First-principles data

Calculations on the (001) surface of WRu2 [I41/amd] (11.7 Å film) with DFT-HSE06 yield a D(E) averaged from about 0.2 eV below to about 0.2 eV above EF of 0.631 states/eV per atom.
Calculations on a neutral Sc vacancy (site 1 of 2) in MgSc4Cu5 [P4/mmm] (40-atom cell) with DFT-r2SCAN yield a D(E) averaged from about 0.4 eV below to about 0.4 eV above EF of 0.654 states/eV per atom.
Calculations on Sr₃NbAl₂O₉ [P3̄m1, trigonal] with MS-B86bl yield a D(E) averaged from about 0.4 eV below to about 0.4 eV above EF of 0.340 states/eV per atom.
Calculations on La₂Ni₃MnSi₄ [P4̄m2, tetragonal] with SevenNet-l3i5 (machine-learned potential) yield a volume of 16.3 Å3/atom.
Calculations on a Ti_V center in VMnCoSi [F4̄3m, cubic] (on 1 of 8 sublattice sites) with DFT-PBEsol yield a substitution energy E_sub of -0.69 eV.
Calculations on a W_Ge center in ilmenite-type magnesium metagermanate [R3̄, rhombohedral] (on 1 of 8 sublattice sites) with DFT-PBEsol yield a cell spin magnetic moment of 2 μ_B and a highest spin magnetic moment among all atomic sites of 0.942 μ_B.
Calculations on Cd₂ZnS₂Te [Cm, monoclinic] with Stillinger-Weber (force field) yield a volume of 25.7 Å3/atom.
With PET-OMat-S (machine-learned potential), we obtain for a Cd_Mg center in Mg₂Pd₈Zn [Cmmm, orthorhombic] (on 1 of 6 sublattice sites) a substitution energy E_sub of 0.93 eV.